Calculated properties

With rev-vdW-DF2, we obtain for Ni(PF3)4(ads) on (Al,Ni)-terminated NiAl(110) with C2H5(ads) already present at 4.9 nm⁻² (1.64 nm² cell) (remark: this method missed its lab check on clean surfaces) an adsorption energy (negative if bound) of -0.48 eV and a change in adsorption energy from the clean surface (positive if weaker) of -0.03 eV.
With RPBE ΔSCF on r2SCAN+rVV10 geometries, we obtain for an N atom (bonded to 3 C and Al) of intact adsorbed AlH3(NMe3) on bare Rh(111) surface (coverage 1.01 per nm²) (remark: its lab check passed, but had no case like this; partly dissociated, with a bond stretched by over 18%; the hole is probably overscreened in this small cell) a core-level N 1s binding energy (from the Fermi level, calibrated to one measured line) of 402.21 eV.
Calculations on Y_Zr–H_i in monoclinic ZrO2 in #14 (in its lowest form at each charge) with HSE06 (remark: the pair may not be bound; not checked against measurements) yield a transition level above the valence band top at a hydrostatic volume change of -1.5% (0/-2) of 4.307 eV, a transition level above the valence band top at a hydrostatic volume change of +1.5% (0/-2) of 4.213 eV, a transition level above the valence band top at -2% biaxial strain in the (001) plane (0/-2) of 4.299 eV, a transition level above the valence band top at +2% biaxial strain in the (001) plane (0/-2) of 4.204 eV, a transition level above the valence band top at -1% strain under uniaxial stress along [100] (0/-2) of 4.303 eV and a transition level above the valence band top at +1% strain under uniaxial stress along [100] (0/-2) of 4.194 eV.
Calculations on Re_Ni–V_Ni in fcc Ni (in the lowest form on its migration path) with RPBE (remark: a rival form or path lies close; this method missed its lab check) yield a relaxation volume of 0.1 Å³.
With r2SCAN on HSE06 geometries, we obtain for As_N–Ca_Ga in wurtzite GaN in #186 (charge +2, spin 1/2, about C1 symmetry, nucleus: Ca with 6 N at 2.17 to 2.65 Å and 2 Ga at 2.55 to 2.66 Å, part of the defect, 2.76 Å from the atom with the most spin) (remark: the isotropic part lacks core polarization) an isotropic ⁴³Ca hyperfine coupling a of -8.09 MHz and an axial ⁴³Ca hyperfine coupling b (A∥ = a + 2b) of 0.31 MHz.
Calculations on thermal ALD of IrAl on Al/Ir-terminated IrAl(110) from Ir(EtCp)(cod), then Al(CH3)2Cl, then H2 (doses: 10 Pa for 2 s then 100 Pa for 10 s then 100 Pa for 10 s, with 5 s purges, cod: 1,5-cyclooctadiene) with a mean-field microkinetic model on rev-vdW-DF2 (worse than guessing on published processes) (remark: this model missed its lab check; the model has no sink for the precursor's carbon, so any that stays limits growth; saturation is unsure, as dense layers rebuild the surface; no growth of IrAl, with solid C favoured; that may be false, as this functional puts deposition too far uphill) yield a net Al growth per cycle (400 °C) of 0.062 atoms/nm² and a net Ir growth per cycle (400 °C) of 0.00 atoms/nm².
With rev-vdW-DF2, we obtain for the reaction Hf(CH3)2Cp2* → Hf(CH2)(CH3)Cp2* + H* on Hf/N-terminated HfN(100) (remark: this method missed its lab check; the barrier may be too low, as DFT didn't follow the whole path) an energy of the transition state relative to the gas-phase reactant of 0.01 eV.
With HSE06 on r2SCAN geometries, we obtain for an O atom (bonded to 3 In and 1 Zn at 1.95 to 2.29 Å) in amorphous In-Ga-Zn-O (In:Ga:Zn = 10:1:1) (defect-free, quenched sample 6) (remark: such values missed their lab check; a learned potential made the glass) a quadrupole coupling C_Q of ¹⁷O of -1.33 MHz.
Calculations on wurtzite GaN with Lu on 33.3% of the cation sites ((0001) film at +2% biaxial strain, one quasi-random Ga32Lu16N48 cell) with r2SCAN+rVV10 yield an effective coordination number of Ga of 3.9, a mean bond length of Ga of 1.983 Å, an effective coordination number of Lu of 4.1, a mean bond length of Lu of 2.189 Å, an effective coordination number of N of 3.7 and a mean bond length of N of 2.028 Å.
With HSE06//r2SCAN+rVV10, we obtain for the H-covered 4H-SiC(000-1) face (H:C = 1:1 in the top layer) after 1.0 H per nm² are replaced by Br (0.98 nm² cell) (remark: on the hexagonally stacked one of this polytype's two terraces; r2SCAN+rVV10 missed its lab check on level shifts) a shift of the vacuum level from the unmodified surface (against the potential deep in the slab) of 0.47 eV.
With rev-vdW-DF2, we obtain for O2* → 2 O* over MeCp-covered Ir(211) at a MeCp density of 1.6 nm⁻² (1.82 nm² cell) (remark: not checked against measurements; an adsorbed state may be short-lived) a reaction energy (each species adsorbed separately) of -2.63 eV.
With HSE06 on r2SCAN+rVV10 geometries, we obtain for a free-standing (100) film of 8 cation layers cut from tetragonal (P42/nmc) Hf0.5Zr0.5O2 (indexed on a 3.6 × 3.6 × 5.2 Å cell, Hf and Zr in alternate planes, with 1 × (O added as a peroxide) on each face per 37 Å² cell) (remark: not checked against measurements; it may have no barrier to the lower form; only metastable; the k-mesh can miss a band edge) an electron affinity (from the bulk band edge, face with the higher vacuum level) of 1.79 eV and an electron affinity (from the bulk band edge, face with the lower vacuum level) of 1.76 eV.
With PBEsol on r2SCAN geometries, we obtain for one impact of a neutral 25 eV Ne atom on (100)-oriented Si slab with a 2×1 reconstruction and every dimer atom singly terminated by Cl (incident along the normal, on a line that passes 1.91 Å from Si 1.2 Å below the top and 0.14 Å from Si 2.5 Å below the top, slab at 0 K, at the moment of the greatest force on the projectile) (remark: not checked against measurements; one trajectory, not a mean) a potential energy (relative to the slab at rest and the projectile far away) of 15.81 eV.
With HSE06 on r2SCAN geometries, we obtain for an O atom (bonded to 4 Zn at 1.96 to 2.03 Å) (the highest in coupling of 3 such) in amorphous gallium zinc oxide with an atomic Ga:Zn ratio of 1:5 (defect-free, quenched sample 7) (remark: such values missed their lab check; a learned potential made the glass) a quadrupole coupling C_Q of ¹⁷O of -2.39 MHz.
Calculations on aluminum-doped cubic ZnS (space group F-43m), 6.25% Zn-site substitution, 1.6×10²¹ cm⁻³ (periodic array of neutral dopants, at the undoped r2SCAN lattice, no spin-orbit coupling) with TASK on r2SCAN geometries (remark: the same calculation in HSE06 missed its lab check) yield a rise of the absorption edge (undoped host with as many electrons in rigid bands) of 1.102 eV, an optical effective mass (undoped host with as many electrons in rigid bands) of 0.498 m_e and a unscreened plasma energy (undoped host with as many electrons in rigid bands) of 2.10 eV.
Calculations on N on O's site next to O on N's site in Si2N2O in Cmc21 (charge +1, spin 1/2, about C1 symmetry) with HSE06 yield a net spin on all the N atoms of 0.98 electrons, a net spin on all the O atoms of 0.01 electrons and a net spin on all the Si atoms of 0.01 electrons.
Calculations on the point defect Ba_Hf in baddeleyite-type HfO2 (charge -1, spin 1/2, about C1 symmetry) with PBEsol on HSE06 geometries (remark: this charge is never the stable one) yield a net spin on all the Ba atoms of 0.03 electrons, a net spin on all the Hf atoms of -0.01 electrons and a net spin on all the O atoms of 0.98 electrons.
Calculations on the point defect Pt_Al in InAl3P4 in #215 (an ordered alloy) with DD-RSH-CAM yield a distance from the Pt atom to its nearest neighbour, P (charge +1) of 2.34 Å, a displacement of the Pt atom from the lattice site (charge +1) of 0.06 Å, a distance from the Pt atom to its nearest neighbour, P (charge 0) of 2.34 Å, a displacement of the Pt atom from the lattice site (charge 0) of 0.12 Å, a distance from the Pt atom to its nearest neighbour, P (charge -1) of 2.35 Å and a displacement of the Pt atom from the lattice site (charge -1) of 0.01 Å.
With PBE0-D3(BJ)/SMD//B3LYP-D4 with 12 explicit outer waters, we obtain for the aqueous equilibrium [Hg(C2H3N3)(H2O)5]²⁺ + C2H3N3 ⇌ [Hg(C2H3N3)2(H2O)3]²⁺ + 2 H2O (ligand, in any protonation state: 1,2,4-triazole) (remark: the same calculation in ωB97M-V/SMD missed its lab check; the method's mean absolute error on like measurements is 3.3 log units) a log10 of the binding constant at 25 °C of 5.6.
Calculations on an In atom (bonded to 6 O; 3.73 Å from the defect) at an O vacancy holding two H (charge 0; as two H on metals; the missing O was bonded to 3 In; nearest metals In at 1.8 Å, In at 2.2 Å, In at 2.3 Å, In at 3.1 Å and In at 3.3 Å) in amorphous indium zinc oxide with an atomic In:Zn ratio of 5:1 with r2SCAN (remark: such values missed their lab check, which had only other elements; a learned potential made the glass; includes a lasting rearrangement of the glass) yield a quadrupole coupling C_Q of ¹¹⁵In of -107 MHz and a field-gradient asymmetry η of 0.77.
Calculations on As-vacancy defect near the interface between Al2O3 and In0.5Ga0.5As(110) (9.1 Å into the In0.5Ga0.5As from interface 2, the lower (110) face of In0.5Ga0.5As against Al2O3, at a site bonded to 2 Ga + 2 In) with HSE06 (remark: one site in one model; this method missed its lab check) yield an isotropic Ga-69 hyperfine coupling of the atom with the most spin (charge state 0) of 2019.7 MHz.
Calculations on a periodically ordered alloy containing 1 Mg_Mo per 16 Mo lattice sites in Mo in #229 (neutral Mo15Mg cell of symmetry Pm-3m, in tension along [100], other stresses relaxed) with r2SCAN yield a true tensile stress (at 13.6% tensile strain) of 26.8 GPa, a true tensile stress (at 15% tensile strain) of 26.4 GPa and a true tensile stress (at 17.5% tensile strain) of 24.8 GPa.
Calculations on an O atom (bonded to 1 In and 2 Ga at 1.84 to 2.12 Å) (the higher in coupling of 2 such) in amorphous indium gallium oxide with an atomic In:Ga ratio of 1:2 (defect-free, quenched sample 4) with r2SCAN (remark: such values missed their lab check; a learned potential made the glass; the sign means little, as η is near 1) yield a quadrupole coupling C_Q of ¹⁷O of 4.81 MHz and a field-gradient asymmetry η of 0.96.
With r2SCAN, we obtain for a Ga atom (bonded to 4 O; 3.81 Å from the defect) at an O vacancy holding one H (charge -1; as H on metal; the missing O was bonded to 2 Ga and 1 Zn; nearest metals Ga at 1.2 Å, Ga at 1.8 Å, Zn at 2.1 Å, Ga at 3.4 Å and Ga at 3.7 Å) in amorphous Ga-Zn oxide (Ga:Zn = 1:1) (remark: not checked against measurements; a learned potential made the glass; metals trap two of the electrons; without the cell's charged background, about 0.2 eV higher per unit of positive charge; with the core hole its sign may differ) an initial-state Ga 1s binding-energy shift (relative to its element's mean in the defect-free film) of 0.05 eV and an initial-state Ga 1s binding-energy shift (relative to the same atom without the defect) of 0.00 eV.